Computed values

Crystal & System & Functional & Remark & Result \\
\hline
SiCl2SiCl3 adsorbed on Si-terminated HfSi(210) (axes b < c < a) & - & rev-vdW-DF2 & some starts fell apart, so it may be short-lived & d(Cl_ads–Hf_surf), shortest 2.73 Å; d(Si_ads–Hf_surf), shortest 2.55 Å; longest intra-adsorbate Cl-Si bond length 2.26 Å; r(Si–Si) within the adsorbate 2.41 Å \\
Si$_{2}$Cl$_{6}$/aminated m-HfO$_{2}$(001) (3.8 μ-NH$_{2}$ and 3.8 μ-OH per nm²) & coverage 0.95 per nm², intact & r²SCAN+rVV10 & the surface is metastable, as it has a lower form & length of the shortest adsorbate-to-surface Cl-Hf bond 2.79 Å; length of the shortest adsorbate-to-surface Si-O bond 1.67 Å; closest H···Cl hydrogen-bonding contact, surface N-H as donor 2.21 Å; largest adsorption-induced change in Si-Cl bond length 0.310 Å; largest Si-Si bond length change upon adsorption 0.045 Å \\